DFT results

r2SCAN+D3(BJ) run on tetragonal GaAlSb2 [P-4m2, no. 115] finished: calculated smallest direct gap = 0.899 eV
PBEsol+SOC run on Sc2BiO2 [I4/mmm] finished: calculated band gap = 0.00 eV
AM05 run on Ba2AgAuO4 [C2/m] finished: calculated band gap = 0.76 eV
SevenNet-0 (machine-learned potential) run on rhombohedral TaZrC2 [R3m, no. 160] finished: volume = 12.4 Å³/atom
PET-MAD-S 1.6 (machine-learned potential) run on SrZn3Si [I4mm] finished: formation energy = -0.35 eV/atom
r2SCAN meta-GGA run on SrPdTe [F-43m] finished: lowest optical phonon at the zone centre (negative if imaginary) = 66.84 cm⁻¹
GW (G₀W₀@r2SCAN) run on orthorhombic ZnSn3O4 [Pmm2, no. 25] finished: calculated band gap = 1.13 eV
WC run on cubic Nb2VMn [Fm-3m, no. 225] finished: calculated band gap = 0.00 eV
PBEsol+DMFT run on tetragonal Tl2MnSnS4 [I-42m, no. 121] finished: calculated band gap = 1.26 eV
DFT (PBEsol) run on La2O2ClBr [P4mm] finished: volume = 19.8 Å³/atom
DFT (PBEsol) run on tetragonal Cs2SeCl4Br2 [I4/mmm, no. 139], ε_biax = -1.5% in the (001) plane (remark: without LO-TO splitting) finished: highest zone-center phonon = 263 cm-1
DFT (PBEsol) run on Ru2Ni4AlGe5 [I4/mmm] finished: volume = 12.7 Å³/atom